First-principles data

L12 FePd3 (space group Pm-3m); GAM; volume 15.3 Å³ per atom
Pt$_{3}$Mo (space group P6$_{3}$/mmc); r2SCAN meta-GGA; volume 15.2 Å³ per atom
Ta4WMo (space group P4/mmm); EAM (force field); volume 17.2 Å³ per atom
Cu$_{2}$Ni (space group P$\bar{3}$m1); PET-OMat-S (machine-learned potential); volume 11.3 Å³ per atom
ordered Cu$_{2}$CdSiTe$_{2.5}$S$_{1.5}$ (space group P1); SevenNet-l3i5+D3(BJ) (machine-learned potential); volume 23.9 Å³ per atom
Ti$_{6}$C$_{2}$N (space group P4$_{2}$/mnm); N12; volume 12.4 Å³ per atom
Cu$_{2}$Pd$_{6}$V (space group C2/m); DFT (PBEsol); volume 13.7 Å³ per atom
TaNbVO6 (space group Cm); r2SCAN meta-GGA; volume 12.5 Å³ per atom